Within HSE06 on r2SCAN geometries, a Zn atom (bonded to 4 O; to 5 O without the defect; 2.32 Å from the defect) at an O vacancy (charge +2; the missing O was bonded to 3 In and 1 Zn; nearest metals In at 2.2 Å, Zn at 2.3 Å, In at 2.4 Å, In at 2.6 Å and Ga at 3.1 Å) in InGaZnO4 in the amorphous state (remark: such values missed their lab check; a learned potential made the glass) is found to have an electric quadrupole interaction constant C_Q(⁶⁷Zn) of -20.7 MHz.